DFT results

When an O vacancy with added H near the interface of Al2O3 on In0.5Ga0.5As(001) terminated by As (2.8 Å into the amorphous Al2O3 from interface 1, the upper As-terminated (001) face of In0.5Ga0.5As against Al2O3) is calculated with DFT (r2SCAN) (remark: one site in one model; not checked against measurements), the binding energy (positive if bound) relative to interstitial H 5.0 Å into the amorphous Al2O3 (Fermi level at the VBM of In0.5Ga0.5As) is 0.73 eV, the binding energy (positive if bound) relative to interstitial H 5.0 Å into the amorphous Al2O3 (Fermi level at mid-gap of In0.5Ga0.5As) is 0.53 eV and the binding energy (positive if bound) relative to interstitial H 5.0 Å into the amorphous Al2O3 (Fermi level at the CBM of In0.5Ga0.5As) is 0.34 eV.